Computed values

single Cl adatom on the Zn(0001) surface by r2SCAN+rVV10 => distance to the nearest Zn atom (at the easiest hop's saddle) 2.24 Å, height above the clean surface's outermost atom (at the easiest hop's saddle) 2.72 Å, Bader charge (at the easiest hop's saddle) -0.64 e, magnitude of its Hirshfeld spin moment (at the easiest hop's saddle) 0.00 μB